| crystal | case | theory | remark | wave number (harmonic) [1/cm] |
|---|---|---|---|---|
| α-quartz SiO$_2$(10$\bar{1}$0) covered with vicinal silanols at a density of 7.6 nm⁻² | band of the antisymmetric Si-O stretch of O bonded to two Si (one mode per cell) at the reacting site after the step O-H* + SiMe3(NMe2) → O-SiMe3* + HNMe2, 1.3 nm² supercell | rev-vdW-DF2 | such values missed their lab check in r2SCAN+rVV10; the product may have lower forms | 972 |